crystal & case & functional & remark & result \\
\hline
isolated neutral C–V atom pair & lowest electronic state found, spin-unrestricted & scalar-relativistic r2SCAN & - & net number of unpaired electrons at 0.1 Å 1; net number of unpaired electrons at 0.125 Å 1; net number of unpaired electrons at 0.15 Å 1; net number of unpaired electrons at 0.2 Å 1; net number of unpaired electrons at 0.25 Å 1; net number of unpaired electrons at 0.3 Å 1 \\
CH$_3$CH$_2$CH$_2$ adsorbate on the Si termination of HfSi(210) (axis convention b < c < a) & - & rev-vdW-DF2 & - & Bader charge on the adsorbate (net) -0.65 e; ΔΦ$_{ads}$ at an area of 1.07 nm² per adsorbate -0.53 eV; harmonic ν$_{max}$ of the adsorbate 3017 cm^-1 \\
HF$_2$⁻-mediated Si–O bond scission in aqueous Si(CH$_3$)$_3$-OSi(OH)$_3$ (a molecular model of a silylated oxide or low-dielectric-constant film) & 3 further explicit waters, etchant at 1 mol/L, associative path & LC-ωPBE-D3(BJ)/SMD//B3LYP-D4 & this method missed its lab check & reactant-complex free energy at 25 °C, referenced to the free reactants 12.1 kJ/mol; ΔG(separated reactants → intermediate adduct) at 25 °C 94.3 kJ/mol; ΔG(separated reactants → product complex) at 25 °C 23.5 kJ/mol \\
the gas-phase protolysis Co(acac)2 + HCl → Co(acac)Cl + Hacac & Hacac: acetylacetone (enol), acac: acetylacetonate & transition-state theory with Eckart tunneling on PW6B95-D3(BJ)//ωB97X-D3(BJ) & the same calculation in ωB97M-V missed its lab check on rates & log10 of the high-pressure-limit rate constant (cm³ molecule⁻¹ s⁻¹) at 100 °C -14.1; log10 of the high-pressure-limit rate constant (cm³ molecule⁻¹ s⁻¹) at 200 °C -13.8; log10 of the high-pressure-limit rate constant (cm³ molecule⁻¹ s⁻¹) at 300 °C -13.6; log10 of the high-pressure-limit rate constant (cm³ molecule⁻¹ s⁻¹) at 400 °C -13.4 \\
low-cristobalite SiO$_2$(101) with surface Si–CH$_3$ species at an areal density of 4.9 nm⁻² & O atom (in O3; bonded to O, and to Si of the surface) of reacted O3 (turned into CH3O3 (with CH3 from the slab, on Si)), coverage 0.61 per nm² & PBEsol ΔSCF on r2SCAN+rVV10 geometries & its lab check passed, but had no case like this; other products may be lower; less sure, as electrons probably drifted into a level that the hole pulls down & O 1s core-electron binding energy (CEBE) from the adsorbate-free substrate's vacuum level on a scale anchored to one measured line 537.83 eV; O 1s relative binding energy (substrate line set to zero) 1.03 eV \\
cluster of 3 W atoms on the bare (0001) surface of α-Al$_2$O$_3$ & unreacted with the surface & GGA-PBEsol & the same calculation in r2SCAN+rVV10 missed its lab check; the flat form isn't level & energy of the heaped or upright form less the flat-lying form 0.36 eV \\
a 2-atom Ru cluster on bare bixbyite In2O3(111) & lowest form found, including any reaction with the surface & r2SCAN+rVV10 & it reacts with the surface, and a lower structure may well be missing & shortest Ru-Ru distance in the cluster 2.69 Å; shortest adsorbate–O(surface) distance 1.80 Å; cluster net charge from Bader analysis 1.19 e; total Hirshfeld spin moment of the cluster 0.9 Bohr magnetons; E$_{adh}$ (vs. isolated cluster at its as-adsorbed geometry, positive if bound) 6.13 eV \\
the reaction Al(MeCp)* → Al* + (MeCp)* on Al/Sc-terminated Al3Sc(111) & - & RPBE//rev-vdW-DF2 & DFT didn't follow the whole path & intrinsic activation energy of the surface step, from the adsorbed reactant 0.73 eV; transition-state energy relative to the gas-phase reactant -0.51 eV \\
atomic Cl adsorbed on Ge(100)-(2×1), with one Cl on each dimer atom & coverage 0.78 per nm² & r2SCAN+rVV10 & a self-trapped state could be lower; the gap nearly closes, so it's sensitive to the cell and method; a bond of the surface opens & E$_{def}$(surface) 1.97 eV; E$_{int}$ between the deformed adsorbate and surface -3.55 eV; non-local dispersion part of the adsorption energy -0.20 eV; ZPE change on adsorption 0.03 eV; highest-frequency harmonic mode of the adsorbate 407 cm^-1 \\
elementary step SiBr$_3$CH$_3$* → SiBr$_3$* + CH$_3$* over the Si termination of hexagonal MoSi$_2$(10-11) & - & RPBE//rev-vdW-DF2 & - & transition-state energy relative to the gas-phase reactant 2.00 eV \\
TaBr$_3$_ads → TaBr$_2$_ads + Br_ads on silicon-terminated TaSi$_2$(10-12) & - & RPBE//rev-vdW-DF2 & this method puts whole depositions too far uphill; the surface itself rearranges & Δ$_r$E for separately adsorbed species -0.17 eV \\
bare (0001) face of ruthenium & reaction [C4H7O]* + Hf(MeCp)2Me(OMe) → Me* + [C4H7O]Hf(MeCp)2(OMe)* (Hf(MeCp)2Me(OMe) = methoxo(methyl)bis(methylcyclopentadienyl)hafnium) at a full inhibitor layer of butanal (bound by butanal → C4H7O* + ½ H2; 3.8 per nm²), less one molecule per cell,, 1.57 nm² cell & r2SCAN+rVV10 & not checked against measurements; an unconfirmed saddle & ΔE‡ relative to the separated reactants -0.32 eV; activation energy from the adsorbed state 0.87 eV \\